DFT results

WC predicts that Bi4Se4ICl3 in Pm (remark: doubtful: it includes the strain energy of another functional's geometry) has a BiSeI–BiSeCl mixing energy (Pnma endmembers as reference) of 11.72 meV/atom. DFT-r2SCAN gives Bi2Se2ICl in Pmn21 (remark: doubtful: the cell and its end members may not have kept one structure) a BiSeI–BiSeCl mixing energy (Pnma endmembers as reference) of 12.90 meV/atom.